| crystal | system | method | remark | change in the ferromagnetic slab's spin moment on coating [μB per molecule] |
|---|---|---|---|---|
| clean Ni(111) | ordered monolayer of the carboxylic acid C11H5F17O2 (R-COOH → RCOO* + ½ H2, R = 1H,1H,2H,2H-perfluorodecyl), 2.4 molecules per nm², 1 per cell | rev-vdW-DF2 | not checked against measurements; uncertain by about 0.2 μB | 0.2 |